Task: estimate the DFT (LDA) result for a neutral Mg-site vacancy (site 3 of 3) in monoclinic SrMg₆In₆ (space group C2/m, No. 12) (supercell of 26 atoms).
Answer: D(E) averaged from about 0.4 eV below to about 0.4 eV above E_F 0.436 states/eV per atom

Task: estimate the hybrid DFT (HSE06) result for substitutional Au on the Ru site in tetragonal RuSn₂ (space group I4/mcm, No. 140) (substituted fraction x = 1/8).
Answer: D(E) averaged from about 0.4 eV below to about 0.4 eV above E_F 0.378 states/eV per atom